At the r2SCAN+rVV10 level, the point defect Ta_i in α-As2Se3 (remark: the spin is unsure; a lower state may be missing) shows a number of unpaired electrons in the +4 charge state of 1, a number of unpaired electrons in the +1 charge state of 0.0, a number of unpaired electrons in the -1 charge state of 0.0, a number of unpaired electrons in the -2 charge state of 1, a m_loc(Ta), q = +4, PAW-sphere projection of 0.50 Bohr magnetons and a m_loc(Ta), q = -2, PAW-sphere projection of 0.17 Bohr magnetons.
According to LAK with a full core hole on r2SCAN geometries, an O atom (of a hydroxyl; neighbours In at 2.13 Å (which has 5 O), In at 2.25 Å (6 O), In at 2.53 Å (6 O); H at 0.978 Å; 0.98 Å from the defect) at interstitial H (charge +1; as a hydroxyl; nearest metals In at 2.4 Å, In at 2.6 Å, In at 2.7 Å, Zn at 2.7 Å and In at 3.1 Å) in amorphous phase of In-Ga-Zn-O with 4:1:1 cation stoichiometry (1 eV broadening, energy scale calibrated to ZnO's measured peak) (remark: such values missed their lab check; a learned potential made the glass) has a rising-edge energy at 0.25 Mb in the O K-edge absorption spectrum of 533.19 eV, an O K-edge XAS intensity-weighted average energy (IWAE, 528–548 eV) of 539.19 eV, an E_peak (O K-edge XAS, peak 1 of 2) of 535.0 eV and an E_peak (O K-edge XAS, 2nd of 2 peaks) of 538.4 eV.
According to r2SCAN+rVV10, the reaction N-H* + GaMe3 → N-GaMe2* + CH4 (first ligand exchange) on AlN(10-10) passivated with one NH2 group per top-layer Al and one H atom per top-layer N (0.93 nm² cell) (remark: this method missed its lab check on barriers; includes a rearrangement after desorption) has an overall ΔE‡ including the desorption step (greatest rise from any state to any that follows it) of 1.40 eV.
At the transition-state theory on rev-vdW-DF2//r2SCAN+rVV10 level, the ligand transfer F* + SiCl2(CH3)2 → Cl* + SiFCl(CH3)2, which hands Cl to a top In atom (originally bonded to 6 F) on InF3(01-12) surface (1.17 nm² cell) (remark: r2SCAN+rVV10 missed its lab check on barriers) shows a log10 of the surface reaction rate constant in s⁻¹ at 150 °C, from the adsorbed state of 10.3, a log10 of the surface reaction rate constant in s⁻¹ at 250 °C, from the adsorbed state of 10.7 and a log10 of the surface reaction rate constant in s⁻¹ at 350 °C, from the adsorbed state of 11.0.
According to HSE06, CaSi2Zn2 [I4/mmm] (r2SCAN structure) has a ballistic conductance per unit area across the (001) plane of 0.229 ×10¹⁵ S/m², a ballistic conductance per unit area across the (100) plane of 0.296 ×10¹⁵ S/m², a ballistic conductance per unit area across the (110) plane of 0.290 ×10¹⁵ S/m², a ballistic conductance per unit area across the (101) plane of 0.293 ×10¹⁵ S/m² and a ballistic conductance per unit area across the (111) plane of 0.289 ×10¹⁵ S/m².
At the ωB97M-V/SMD//B3LYP-D4 level, the second transition state for Ti–O bond cleavage in Ti(OH)2F-OTi(OH)3 (TiO2 cluster model) by HF in aqueous solution (3 further explicit waters, etchant at 1 mol/L, a path on which the metal first binds the new group; at this point: H transfer) shows a Wiberg bond index of the Ti–O bond to the leaving group of 0.45, an intrinsic atomic orbital partial charge on the central titanium atom of 1.48 e and an IAO charge on the leaving O of -0.79 e.
At the HSE06 level, the point defect Mo_Hf in monoclinic HfO2 [P2_1/c] (net spin 2 μB at charge 0 and 3 μB at charge -1) (remark: from an extrapolated curve; such barriers missed their lab check, and real ones can be far lower) shows a classical barrier for electron capture at charge state 0 (configuration-coordinate diagram) of 0.02 eV.
According to r2SCAN+rVV10, wurtzite GaN with Lu on 16.7% of the cation sites (stress-free, one quasi-random Ga40Lu8N48 cell, uniform polarization reversal through the layered hexagonal structure) has a volume per cation at the transition state of 23.50 Å3, a lattice parameter ratio c/a of the transition-state structure of 1.374 and a calculated band-gap energy (at the transition state) of 1.6 eV.
At the HSE06 on r2SCAN+rVV10 geometries level, TiO2 in the rutile structure with Ge occupying 6 of the Ti sites in 8 formula units (one quasi-random cell, stress-free) (remark: not checked against measurements) shows an E_form from 0.25 rutile-type TiO2 + 0.75 rutile-type GeO2 of 72.7 meV per formula unit.
According to a collision-limit estimate on ωB97M(2)//PBE0-D3(BJ), the gas-phase reaction PF2 → PF + F (remark: not checked against measurements) has an upper limit of log10 k∞ (k∞ in s⁻¹) at 200 °C of -38.2, an upper limit of log10 k∞ (k∞ in s⁻¹) at 300 °C of -28.7 and an upper limit of log10 k∞ (k∞ in s⁻¹) at 400 °C of -22.0.
At the r2SCAN+rVV10 level, the reaction Si3H8(g) → SiH(SiH3)2* + H* (dissociative adsorption; SiH(SiH3)2 goes to the Ge atom and H to the Si atom) at the two atoms of one dimer (bare Si and bare Ge) on hydrogen-passivated (2×1) reconstruction of the silicon (001) surface, outside the reaction site (2.36 nm² cell) shows a transition-state interatomic distance of the Si–Ge bond made in the reaction of 2.90 Å, a transition-state interatomic distance of the H–Si bond made in the reaction of 1.60 Å, a R(Si-H) in the transition-state geometry, bond broken of 1.75 Å and a lower bound on the magnitude of the imaginary frequency at the transition state of 103 cm^-1.
At the r2SCAN+rVV10 level, a 4-atom rhodium cluster adsorbed on the α-cristobalite SiO2(101) surface bearing 2.4 trimethylsiloxy and 2.4 OH groups per nm² (remark: this method missed its lab check; reactions weren't searched for, so a lower one may exist) shows an energy of the configuration with broken surface bonds relative to the lowest-energy intact one of -0.22 eV.